Calculated properties

Zn-doped GaAs (F-43m, 3.4×10²⁰ cm⁻³, 1.56% of Ga sites substituted), periodically doped with neutral impurities, r2SCAN cell parameters from before doping, excluding SOC by LAK on r2SCAN geometries (remark: the same calculation in HSE06 missed its lab check) => rise of the absorption edge 0.253 eV, optical effective mass of the holes 0.419 m_e, unscreened plasma energy 1.06 eV
F-43m InAs with [Si_As] = 1.1×10²¹ cm⁻³ (6.25% of As sites), neutral dopants in a periodic supercell, lattice constants fixed at the undoped r2SCAN+rVV10 values, without SOC by DFT-r2SCAN (remark: the same calculation in HSE06 missed its lab check) => rise of the absorption edge (undoped host with as many holes in rigid bands) 0.555 eV, optical effective mass (undoped host with as many holes in rigid bands) 0.499 m_e, unscreened plasma energy (undoped host with as many holes in rigid bands) 1.75 eV
crystalline germanium (Fd-3m) with 8.1×10²⁰ cm⁻³ of aluminum impurities occupying 1.85% of the lattice sites, neutral dopants in a periodic supercell, undoped r2SCAN lattice parameters, without SOC, CBM taken at L by LAK on r2SCAN geometries (remark: the same calculation in HSE06 missed its lab check) => rise of the absorption edge (undoped host with as many holes in rigid bands) 0.660 eV, optical effective mass (undoped host with as many holes in rigid bands) 0.303 m_e, unscreened plasma energy (undoped host with as many holes in rigid bands) 1.92 eV
heavily antimony-doped SnO2 (P42/mnm) with 3.12% tin-site substitution (8.6×10²⁰ cm⁻³), periodically doped with neutral impurities, r2SCAN cell parameters from before doping, excluding SOC by HSE06 on r2SCAN geometries (remark: this method missed its lab check) => rise of the absorption edge (undoped host with as many electrons in rigid bands) 1.295 eV, optical effective mass (undoped host with as many electrons in rigid bands) 0.361 m_e, unscreened plasma energy (undoped host with as many electrons in rigid bands) 1.81 eV
c-Ge (Fd-3m) containing 1.4×10²¹ In atoms per cm³ on lattice sites (3.12 at.%), neutral dopants in a periodic supercell, undoped r2SCAN lattice parameters, without SOC, CBM taken at L by DFT-r2SCAN (remark: the same calculation in HSE06 missed its lab check) => rise of the absorption edge (undoped host with as many holes in jellium) 0.935 eV, optical effective mass (undoped host with as many holes in jellium) 0.318 m_e, unscreened plasma energy (undoped host with as many holes in jellium) 2.43 eV
InP (F-43m) with Ge on 6.25% of the P sites (1.2×10²¹ cm⁻³), periodic array of neutral dopants, at the undoped r2SCAN+rVV10 lattice, no spin-orbit coupling by HSE06 on r2SCAN geometries (remark: this method missed its lab check) => rise of the absorption edge (undoped host with as many holes in rigid bands) 0.536 eV, optical effective mass (undoped host with as many holes in rigid bands) 0.522 m_e, unscreened plasma energy (undoped host with as many holes in rigid bands) 1.80 eV
ZnO in the P63mc structure containing 8.8×10²⁰ hafnium impurities per cubic centimeter on 2.08% of the zinc lattice positions, periodically doped with neutral impurities, r2SCAN cell parameters from before doping, excluding SOC by LAK on r2SCAN geometries (remark: the same calculation in HSE06 missed its lab check) => rise of the absorption edge (undoped host with as many electrons in rigid bands) 1.615 eV, optical effective mass (undoped host with as many electrons in rigid bands) 0.520 m_e, unscreened plasma energy (undoped host with as many electrons in rigid bands) 2.16 eV
crystalline germanium (Fd-3m) with 8.1×10²⁰ cm⁻³ of phosphorus impurities occupying 1.85% of the lattice sites, neutral dopants in a periodic supercell, undoped r2SCAN lattice parameters, without SOC, CBM taken at L by TASK on r2SCAN geometries (remark: the same calculation in HSE06 missed its lab check; the sampled k-points may miss some valleys) => rise of the absorption edge (undoped host with as many electrons in jellium) 0.564 eV, optical effective mass (undoped host with as many electrons in jellium) 0.170 m_e, unscreened plasma energy (undoped host with as many electrons in jellium) 2.56 eV
Mg-doped InP (F-43m, 6.1×10²⁰ cm⁻³, 3.12% of In sites substituted), neutral dopants in a periodic supercell, lattice constants fixed at the undoped r2SCAN+rVV10 values, without SOC by DFT-r2SCAN (remark: the same calculation in HSE06 missed its lab check) => rise of the absorption edge 0.366 eV, optical effective mass of the holes 0.530 m_e, unscreened plasma energy 1.26 eV
F-43m InAs with [Ge_In] = 1.1×10²¹ cm⁻³ (6.25% of In sites), neutral dopants in a periodic supercell, lattice constants fixed at the undoped r2SCAN+rVV10 values, without SOC by TASK on r2SCAN geometries (remark: the same calculation in HSE06 missed its lab check; the sampled k-points may miss some valleys) => rise of the absorption edge (undoped host with as many electrons in jellium) 1.498 eV, optical effective mass (undoped host with as many electrons in jellium) 0.272 m_e, unscreened plasma energy (undoped host with as many electrons in jellium) 2.38 eV
Be-doped InP (F-43m, 3.1×10²⁰ cm⁻³, 1.56% of In sites substituted), neutral dopants in a periodic supercell, lattice constants fixed at the undoped r2SCAN+rVV10 values, without SOC by LAK on r2SCAN geometries (remark: the same calculation in HSE06 missed its lab check) => rise of the absorption edge 0.201 eV, optical effective mass of the holes 0.548 m_e, unscreened plasma energy 0.879 eV
GaAs (F-43m) with Si on 3.12% of the As sites (6.9×10²⁰ cm⁻³), periodic array of neutral dopants, at the undoped r2SCAN lattice, no spin-orbit coupling by LAK on r2SCAN geometries (remark: the same calculation in HSE06 missed its lab check) => rise of the absorption edge 0.378 eV, optical effective mass of the holes 0.424 m_e, unscreened plasma energy 1.49 eV
crystalline germanium (Fd-3m) with 6.8×10²⁰ cm⁻³ of indium impurities occupying 1.56% of the lattice sites, neutral dopants in a periodic supercell, undoped r2SCAN lattice parameters, without SOC, CBM taken at L by HSE06 on r2SCAN geometries (remark: this method missed its lab check) => rise of the absorption edge 0.496 eV, optical effective mass of the holes 0.291 m_e, unscreened plasma energy 1.80 eV
InGaZnO4 (R3m) with Sn on 11.1% of the In sites (1.4×10²¹ cm⁻³), crystal with Ga and Zn in separate layers, periodic array of neutral dopants, at the undoped r2SCAN lattice, no spin-orbit coupling by LAK on r2SCAN geometries (remark: the same calculation in HSE06 missed its lab check) => rise of the absorption edge (undoped host with as many electrons in rigid bands) 1.323 eV, optical effective mass (undoped host with as many electrons in rigid bands) 0.466 m_e, unscreened plasma energy (undoped host with as many electrons in rigid bands) 2.01 eV
In2O3 (Ia-3) with H on 4.17% of the O sites (1.9×10²¹ cm⁻³), periodic array of neutral dopants, at the undoped r2SCAN lattice, no spin-orbit coupling by LAK on r2SCAN geometries (remark: the same calculation in HSE06 missed its lab check) => rise of the absorption edge (undoped host with as many electrons in rigid bands) 1.680 eV, optical effective mass (undoped host with as many electrons in rigid bands) 0.463 m_e, unscreened plasma energy (undoped host with as many electrons in rigid bands) 2.39 eV
F-43m GaAs with [Cd_Ga] = 1.4×10²¹ cm⁻³ (6.25% of Ga sites), periodically doped with neutral impurities, r2SCAN cell parameters from before doping, excluding SOC by DFT-r2SCAN (remark: the same calculation in HSE06 missed its lab check) => rise of the absorption edge 0.561 eV, optical effective mass of the holes 0.455 m_e, unscreened plasma energy 2.04 eV
yttrium-doped R3m InGaZnO4 with a dopant concentration of 3.1×10²¹ cm⁻³ (25% of the zinc sites), ordered uncharged dopants in a crystal with separate gallium and zinc layers, r2SCAN-optimized lattice of the undoped material, spin-orbit effects ignored by LAK on r2SCAN geometries (remark: the same calculation in HSE06 missed its lab check) => rise of the absorption edge (undoped host with as many electrons in rigid bands) 1.960 eV, optical effective mass (undoped host with as many electrons in rigid bands) 0.646 m_e, unscreened plasma energy (undoped host with as many electrons in rigid bands) 2.56 eV
InAs (F-43m) with S on 3.7% of the As sites (6.6×10²⁰ cm⁻³), periodic array of neutral dopants, at the undoped r2SCAN+rVV10 lattice, no spin-orbit coupling by LAK on r2SCAN geometries (remark: the same calculation in HSE06 missed its lab check; the sampled k-points may miss some valleys) => rise of the absorption edge (undoped host with as many electrons in jellium) 1.323 eV, optical effective mass (undoped host with as many electrons in jellium) 0.253 m_e, unscreened plasma energy (undoped host with as many electrons in jellium) 1.90 eV
Si-doped InAs (F-43m, 6.6×10²⁰ cm⁻³, 3.7% of In sites substituted), neutral dopants in a periodic supercell, lattice constants fixed at the undoped r2SCAN+rVV10 values, without SOC by TASK on r2SCAN geometries (remark: the same calculation in HSE06 missed its lab check; the sampled k-points may miss some valleys) => rise of the absorption edge (undoped host with as many electrons in jellium) 1.383 eV, optical effective mass (undoped host with as many electrons in jellium) 0.263 m_e, unscreened plasma energy (undoped host with as many electrons in jellium) 1.86 eV
GaN in the P63mc structure containing 9.2×10²⁰ cadmium impurities per cubic centimeter on 2.08% of the gallium lattice positions, periodically doped with neutral impurities, r2SCAN cell parameters from before doping, excluding SOC by TASK on r2SCAN geometries (remark: the same calculation in HSE06 missed its lab check) => rise of the absorption edge (undoped host with as many holes in rigid bands) 0.235 eV, optical effective mass (undoped host with as many holes in rigid bands) 1.41 m_e, unscreened plasma energy (undoped host with as many holes in rigid bands) 0.946 eV
H-doped InGaZnO4 (R3m, 1.56% of O sites, 7.7×10²⁰ cm⁻³), crystal with Ga and Zn in separate layers, periodic array of neutral dopants, site beside 1 Ga and 3 Zn, at the undoped r2SCAN lattice, no spin-orbit coupling by TASK on r2SCAN geometries (remark: the same calculation in HSE06 missed its lab check) => rise of the absorption edge (undoped host with as many electrons in rigid bands) 0.922 eV, optical effective mass (undoped host with as many electrons in rigid bands) 0.402 m_e, unscreened plasma energy (undoped host with as many electrons in rigid bands) 1.62 eV
InAs (F-43m) with Cd on 1.56% of the In sites (2.8×10²⁰ cm⁻³), periodic array of neutral dopants, at the undoped r2SCAN+rVV10 lattice, no spin-orbit coupling by LAK on r2SCAN geometries (remark: the same calculation in HSE06 missed its lab check) => rise of the absorption edge 0.220 eV, optical effective mass of the holes 0.498 m_e, unscreened plasma energy 0.877 eV
β-Ga2O3 (C2/m) with Ce on 2.5% of the Ga sites (9.5×10²⁰ cm⁻³), periodic array of neutral dopants, site beside 6 O, at the undoped r2SCAN lattice, no spin-orbit coupling by LAK on r2SCAN geometries (remark: the same calculation in HSE06 missed its lab check; dopant states pin the Fermi level, so the carrier count is an estimate) => rise of the absorption edge (undoped host with as many electrons in rigid bands) 0.479 eV, optical effective mass (undoped host with as many electrons in rigid bands) 0.339 m_e, unscreened plasma energy (undoped host with as many electrons in rigid bands) 1.00 eV
crystalline germanium (Fd-3m) with 6.8×10²⁰ cm⁻³ of aluminum impurities occupying 1.56% of the lattice sites, neutral dopants in a periodic supercell, undoped r2SCAN lattice parameters, without SOC, CBM taken at L by TASK on r2SCAN geometries (remark: the same calculation in HSE06 missed its lab check) => rise of the absorption edge (undoped host with as many holes in rigid bands) 0.671 eV, optical effective mass (undoped host with as many holes in rigid bands) 0.267 m_e, unscreened plasma energy (undoped host with as many holes in rigid bands) 1.88 eV
B-doped ZnO (P63mc, 2.78% of Zn sites substituted, 1.2×10²¹ cm⁻³), periodically doped with neutral impurities, r2SCAN cell parameters from before doping, excluding SOC by HSE06 on r2SCAN geometries (remark: this method missed its lab check) => rise of the absorption edge (undoped host with as many electrons in rigid bands) 1.320 eV, optical effective mass (undoped host with as many electrons in rigid bands) 0.447 m_e, unscreened plasma energy (undoped host with as many electrons in rigid bands) 1.90 eV
Sn-doped InP (F-43m, 6.1×10²⁰ cm⁻³, 3.12% of In sites substituted), neutral dopants in a periodic supercell, lattice constants fixed at the undoped r2SCAN+rVV10 values, without SOC by DFT-r2SCAN (remark: the same calculation in HSE06 missed its lab check; the sampled k-points may miss some valleys) => rise of the absorption edge (undoped host with as many electrons in jellium) 0.985 eV, optical effective mass (undoped host with as many electrons in jellium) 0.270 m_e, unscreened plasma energy (undoped host with as many electrons in jellium) 1.77 eV
InGaZnO4 (R3m) with Ge on 6.25% of the Zn sites (7.7×10²⁰ cm⁻³), crystal with Ga and Zn in separate layers, periodic array of neutral dopants, at the undoped r2SCAN lattice, no spin-orbit coupling by DFT-r2SCAN (remark: the same calculation in HSE06 missed its lab check) => rise of the absorption edge (undoped host with as many electrons in rigid bands) 1.439 eV, optical effective mass (undoped host with as many electrons in rigid bands) 0.498 m_e, unscreened plasma energy (undoped host with as many electrons in rigid bands) 2.06 eV
GaN in the P63mc structure containing 9.2×10²⁰ tellurium impurities per cubic centimeter on 2.08% of the nitrogen lattice positions, periodically doped with neutral impurities, r2SCAN cell parameters from before doping, excluding SOC by TASK on r2SCAN geometries (remark: the same calculation in HSE06 missed its lab check) => rise of the absorption edge (undoped host with as many electrons in rigid bands) 1.313 eV, optical effective mass (undoped host with as many electrons in rigid bands) 0.406 m_e, unscreened plasma energy (undoped host with as many electrons in rigid bands) 1.76 eV
P42/mnm SnO2 with [Sb_Sn] = 1.7×10²¹ cm⁻³ (6.25% of Sn sites), periodically doped with neutral impurities, r2SCAN cell parameters from before doping, excluding SOC by LAK on r2SCAN geometries (remark: the same calculation in HSE06 missed its lab check) => rise of the absorption edge (undoped host with as many electrons in rigid bands) 1.776 eV, optical effective mass (undoped host with as many electrons in rigid bands) 0.454 m_e, unscreened plasma energy (undoped host with as many electrons in rigid bands) 2.29 eV
Be-doped InP (F-43m, 7.3×10²⁰ cm⁻³, 3.7% of In sites substituted), neutral dopants in a periodic supercell, lattice constants fixed at the undoped r2SCAN+rVV10 values, without SOC by HSE06 on r2SCAN geometries (remark: this method missed its lab check) => rise of the absorption edge (undoped host with as many holes in rigid bands) 0.382 eV, optical effective mass (undoped host with as many holes in rigid bands) 0.500 m_e, unscreened plasma energy (undoped host with as many holes in rigid bands) 1.42 eV
F-43m GaAs with [Sn_Ga] = 1.4×10²¹ cm⁻³ (6.25% of Ga sites), periodically doped with neutral impurities, r2SCAN cell parameters from before doping, excluding SOC by TASK on r2SCAN geometries (remark: the same calculation in HSE06 missed its lab check; the sampled k-points may miss some valleys) => rise of the absorption edge (undoped host with as many electrons in jellium) 0.876 eV, optical effective mass (undoped host with as many electrons in jellium) 0.237 m_e, unscreened plasma energy (undoped host with as many electrons in jellium) 2.83 eV
c-Ge (Fd-3m) containing 1.4×10²¹ B atoms per cm³ on lattice sites (3.12 at.%), neutral dopants in a periodic supercell, undoped r2SCAN lattice parameters, without SOC, CBM taken at L by HSE06 on r2SCAN geometries (remark: this method missed its lab check) => rise of the absorption edge (undoped host with as many holes in jellium) 0.869 eV, optical effective mass (undoped host with as many holes in jellium) 0.317 m_e, unscreened plasma energy (undoped host with as many holes in jellium) 2.44 eV